According to DFT (r2SCAN), Ba2PdPtIn4 (Amm2) has a Fermi-level DOS including spin-orbit effects of 0.41 per eV per atom.

At the DFT (r2SCAN) level, Pd5CuSn2 (Pbam) shows a Fermi-level DOS including spin-orbit effects of 0.42 per eV per atom.

At the DFT (r2SCAN) level, Mn3Rh3Pt2 (Cmmm) shows a Fermi-level DOS including spin-orbit effects of 0.72 per eV per atom and a cohesive energy with SOC of 4.91 eV/atom.

According to DFT (r2SCAN), Pt5CuZn4 (P4/mmm) has a Fermi-level DOS including spin-orbit effects of 0.27 per eV per atom and a cohesive energy with SOC of 4.06 eV/atom.